Computed values

- amorphous InZnO_x (In/Zn = 5/1), Zn atom (bonded to 5 O; 2.88 Å from the defect) at an O vacancy (charge 0; the missing O was bonded to 3 In; nearest metals In at 1.5 Å, In at 1.9 Å, In at 2.7 Å, In at 2.8 Å and Zn at 2.9 Å): LAK on r2SCAN geometries (remark: such values missed their lab check; a learned potential made the glass) C_Q(⁶⁷Zn) 17.9 MHz
- vacuum-separated HfO2 (001) slab containing 7 cation planes and constructed from the non-centrosymmetric orthorhombic structure (space group Pca2_1), polar c axis, bare surfaces, positive and negative faces defined by the polarization before relaxation: r2SCAN+rVV10 (remark: not checked against measurements; the film left that phase as it relaxed, and what it became depends on the search) average bond length of 4-fold coordinated O at the negative polar surface 2.23 Å
- interstitial H near the Ge(001)/Al2O3 interface, 0.5 Å into the amorphous Al2O3 from interface 2, the lower (001) face of Ge against Al2O3, bonded to 1 O at charge +1, bonded to 1 O at charge -1: HISS (remark: one site in one model; shallow levels aren't counted; the H stays a proton, with its electrons on the stack's own atoms) stable charge state at the Ge VBM 1 e, defect charge state with the Fermi level at the Ge conduction band edge -1 e
- aqueous conversion of [Ta(C2O4)3(H2O)2]⁻ (dodecahedral, singlet, ligand bound by 6 carboxyl O) to [Ta(C2HO4)(C2O4)2(OH)]⁻ (pentagonal bipyramidal, singlet, ligand bound by 6 carboxyl O, protonated at carboxyl O), balanced by liquid water; ligand, in any protonation state: oxalate: r2SCAN-D4/SMD//B3LYP-D4 with no outer waters (remark: not checked against measurements) standard Gibbs energy change (ΔG°, 25 °C) -8.4 kJ/mol
- rutile TiO2 with 1 Lu for Ti and 1 Ta for Ti in 16 formula units, lowest arrangement found, stress-free, space group Cm, the ideal rutile cell's axes a ≤ b: PBEsol on r2SCAN+rVV10 geometries (remark: not checked against measurements; the rutile cell can't hold a distortion that may lower it) site-averaged aa component of the Ti Born effective charge tensor 6.13 e, bb component of the Born effective charge tensor averaged over Ti sites 6.13 e, avg. Ti Born effective charge (BEC, cc component) 7.44 e, site-averaged aa component of the Lu Born effective charge tensor 4.43 e, bb component of the Born effective charge tensor averaged over Lu sites 4.43 e, avg. Lu Born effective charge (BEC, cc component) 4.91 e
- HfO2 with an interfacial layer of SiO2 on Si0.75Ge0.25(001) strained to match silicon, Si vacancy with added 3 H (charge +1; 2.9 Å into the Si0.75Ge0.25 from the Si0.75Ge0.25/SiO2 interface at the channel's upper face; nearest its centre are H at 1.0 Å, H at 1.2 Å and H at 1.2 Å) in a stack: PBEsol on HSE06 geometries (remark: atoms' shifts narrowly missed their lab check; one small model of the interface; the alloy is an ordered stand-in) defect-induced initial-state Si 2p core-level shift for one atom 3.9 Å from the defect center 0.34 eV, defect-induced initial-state Ge 2p core-level shift for one atom 3.9 Å from the defect center 0.09 eV, defect-induced Si 2p XPS binding energy shift in the initial-state approximation, averaged over 2 atoms located 4.0 Å from the center of the defect 0.06 eV, defect-induced initial-state Ge 2p core-level shift for one atom 4.1 Å from the defect center 0.27 eV, mean defect-induced chemical shift of the silicon 2p binding energy (initial state, 2 atoms, lower-valued of 2 environments at 4.1 Å from the defect centre) 0.07 eV, defect-induced chemical shift of the silicon 2p binding energy (initial state, one atom, higher-valued of 2 environments at 4.1 Å from the defect centre) 0.24 eV
- non-crystalline Ga2O3, Ga atom (bonded to 5 O; 3.30 Å from the defect) at an O vacancy holding two H (charge 0; as two H on metals; the missing O was bonded to 3 Ga; nearest metals Ga at 1.8 Å, Ga at 1.9 Å, Ga at 2.0 Å, Ga at 2.8 Å and Ga at 3.2 Å): LAK on r2SCAN geometries (remark: such values missed their lab check; a learned potential made the glass) C_Q (e²qQ/h) of ⁷¹Ga -11.6 MHz
- P diffusion along the coincidence interface of Ru(0001) with N-terminated TiN(111), commensurate 16:13 interface supercell, rotated 13.9°, TiN strained 0.3%/0.3%: r2SCAN (remark: this method missed its lab check; an idealized interface) Em of the substitutional P–Ru vacancy pair along [2-1-10] 1.65 eV, Em of the substitutional P–Ru vacancy pair along [01-10] 1.65 eV, activation energy for migration of the P interstitial or interstitialcy along [2-1-10] 1.85 eV, activation energy for migration of the P interstitial or interstitialcy along [01-10] 1.85 eV
- decomposition of surface-bound cyclo[CH(SiH2)CHCHCHCH] to surface cyclopentadienyl and surface SiH2 on CoSi2(110) terminated by both Co and Si: optB88-vdW//rev-vdW-DF2 (remark: not checked against measurements) ΔE_rxn (species adsorbed separately) 0.18 eV
- bare (110) face of AlAs, reaction GaCl3(g) → GaCl2* + Cl* (dissociative adsorption; GaCl2 goes to the As atom and Cl to the Al atom) at two bonded surface atoms (bare Al and bare As), cell area 1.36 nm²: rev-vdW-DF2//r2SCAN+rVV10 (remark: r2SCAN+rVV10 missed its lab check on barriers; the saddle may be that of another motion) E(TS) − E(adsorbed reactants) 0.63 eV, E(TS) − E(separated reactants) -1.90 eV
- 3-atom rhenium cluster on the (111) surface of iridium, most stable isomer lying flat on the surface: r2SCAN+rVV10 minimum intra-cluster Re-Re bond length 2.44 Å, distance to the nearest surface Ir atom 2.50 Å, net Bader charge of the cluster 1.05 e, net Hirshfeld spin moment of the cluster 0.6 Bohr magnetons, cluster/support interaction energy with the isolated cluster kept at its adsorbed geometry (positive for attraction) 13.00 eV
- rutile TiO2 (P42/mnm), Tc on Ti's site, charge -2, spin 3/2, about Cs symmetry, nucleus: Tc with 6 O at 1.97 to 2.06 Å, part of the defect and with the most spin: DD-PBE0 on HSE06 geometries (remark: not checked against measurements; this charge is never the stable one) ⁹⁹Tc quadrupole coupling χ = eQV_zz/h -14.0 MHz